First-principles data

According to r2SCAN+U, CoO8S2 (space group P1, No. 1) has an E_VBM − E_VBM(opposite spin) of 0.05 eV and a CBM offset between the two spin channels of 0.82 eV.